Calculated properties

We ran DFT (r2SCAN) on the copper technetium oxide CuTcO$_4$ (space group Fd$\bar{3}$m, #227) and found that its ΔE$_f$ is -1.2 eV per atom.
When Nb$_2$Sn$_5$ intermetallic (space group P$\bar{1}$, #2) is calculated with DFT (r2SCAN), the ΔE$_f$ is 0.0 eV per atom.
We ran DFT (r2SCAN) on the lanthanum cobalt germanide LaCoGe (space group P4/nmm, #129) (no spin) and found that its ΔE$_f$ is -0.5 eV per atom.
We ran DFT (r2SCAN) on gadolinium oxyhydroxide (space group P2$_1$/m, #11) and found that its ΔE$_f$ is -2.8 eV per atom.
When Mg2PoTe (space group P3m1) is calculated with r²SCAN+rVV10, the ΔE$_f$ is -0.9 eV per atom.
When the rubidium lithium oxide RbLiO (space group Cmce, #64) is calculated with optB86b-vdW, the ΔE$_f$ is -1.5 eV per atom.
We ran r²SCAN+rVV10 on cadmium pyroantimonate (space group Fd$\bar{3}$m, #227) and found that its ΔE$_f$ is -1.6 eV per atom.
When the lithium palladium chloride Li$_2$PdCl$_6$ (space group P$\bar{3}$1m, #162) is calculated with vdW-DF-cx, the ΔE$_f$ is -1.1 eV per atom.
When Pd$_4$ZnGa$_2$Al intermetallic (space group P4/mmm, #123) is calculated with DFT-PBE, the ΔE$_f$ is -0.6 eV per atom.
When H-lanthanum borate (space group P2$_1$/m, #11) is calculated with DFT (r2SCAN), the ΔE$_f$ is -3.3 eV per atom.
When Th$_2$PtGe$_2$As (space group Imm2, #44) is calculated with r²SCAN+rVV10, the ΔE$_f$ is -0.9 eV per atom.
We ran DFT (r2SCAN) on Sr2ZnGe2OS6 (space group P-421m) and found that its ΔE$_f$ is -1.5 eV per atom.